First-principles data

PBE+D3(BJ) predicts that KBiO$_2$ (space group R$\bar{3}$m) has an elastic modulus C$_{13}$ of 41.00 GPa, an elastic modulus C$_{33}$ of 108.3 GPa, an elastic modulus C$_{44}$ of 35.73 GPa, a polycrystalline Poisson's ratio ν (Hill average) of 0.263, a longitudinal sound speed in the polycrystalline material of 4.361 km/s and an aggregate shear-wave velocity V$_S$ of 2.473 km/s. AM05 gives Cu$_2$Cd$_2$N (space group P4/mmm) (pressure: 1.5 GPa) a DOS within ~0.2 eV of E$_F$ of 0.351 states/eV per atom. MACE-MPA-0 (machine-learned potential) predicts that Mg$_2$Cd$_2$O$_3$S (space group P4/mmm) has a B$_0$ of 108 GPa. MACE-MPA-0 (machine-learned potential) gives NbReS2Se2 (space group P3m1) (remark: doubtful: it includes the strain energy of another functional's geometry) a ΔE$_f$ of -0.54 eV per atom.